First-principles data

When orthorhombic Co11Rh in Pmm2 (at 10 GPa) is calculated with MACE-MPA-0 (machine-learned potential), the mean atomic volume is 10.8 Å³/atom.

When orthorhombic ordered MgSn0.5Si0.5N2 in Aem2 is calculated with DFT-PBEsol, the crystallographic density Dx is 4.258 g/cm³, the average nearest-neighbor distance ⟨dNN⟩ is 1.864 Å, the cell length a is 6.682 Å, the lattice constant b is 6.650 Å and the length of lattice vector c is 8.827 Å.

We ran HSE06@PBE on C2SiN4 in I-42d and found that its calculated Eg^dir is 4.378 eV.

We ran DFT-r2SCAN on orthorhombic Ti2CN in Pmmn (-0.8% axial strain in the [010] direction) and found that its distance from nitrogen to the furthest atom in its first coordination sphere is 2.169 Å and its mean ε_trans is 0.152 %.

We ran DFT-PBE on trigonal BeHgCdTe3 in P3m1 (+0.75% axial strain in the [1-100] direction) and found that its mean ε_trans is -0.230 %.

We ran DFT-PBEsol on rock-salt LaP in Fm-3m (-1.5% biaxial strain in the (001) plane) and found that its lowest zone-center optical phonon frequency (negative if imaginary) is 146.6 cm⁻¹.

We ran PBE+D3(BJ) on trigonal MoTaS3Se in P-3m1 and found that its mean atomic volume is 18.6 Å³/atom.

We ran PBE+D3(BJ) on 2H-WSe2 (-4.5% axial strain in the [0001] direction) and found that its cell length a is 3.293 Å, its length of lattice vector c is 12.21 Å, its crystallographic density Dx is 9.896 g/cm³, its average nearest-neighbor distance ⟨dNN⟩ is 2.530 Å, its minimum first-shell distance around W is 2.530 Å and its distance from tungsten to the furthest atom in its first coordination sphere is 2.530 Å. In experiments on unstrained WSe2 (P63/mmc), a = 3.3 Å. In experiments on unstrained WSe2 (hexagonal, P63/mmc), the density is 9.2 g/cm³ (298 K).

We ran DFT-PBE on rhombohedral LiHF2 in R-3m (remark: doubtful) and found that its static dielectric constant ε0 is 11.8.

When Ti3Ta3Ru4Cu2 in P-3m1 (-2.4% biaxial strain in the (0001) plane) is calculated with DFT-PBE (remark: doubtful: the average over energy may be far from the value at the Fermi level itself, and can even change the other way), the mean density of states in a window of roughly ±0.4 eV centred on EF is 0.599 states/eV per atom.

We ran DFT-PBE on orthorhombic Pb2MgS2Se in Imm2 (under biaxial strain of +1.5% in the (100) plane) and found that its cell length a is 4.007 Å, its lattice constant b is 6.053 Å, its length of lattice vector c is 12.70 Å, its crystallographic density Dx is 6.273 g/cm³, its average nearest-neighbor distance ⟨dNN⟩ is 2.779 Å and its minimum first-shell distance around Pb is 2.883 Å.

When orthorhombic ordered Mg0.25Zn0.75O in Amm2 (-1.6% axial strain in the [010] direction) is calculated with DFT-r2SCAN, the cell length a is 3.222 Å, the lattice constant b is 6.350 Å, the length of lattice vector c is 9.218 Å, the crystallographic density Dx is 5.009 g/cm³, the average nearest-neighbor distance ⟨dNN⟩ is 1.965 Å and the minimum first-shell distance around O is 1.956 Å.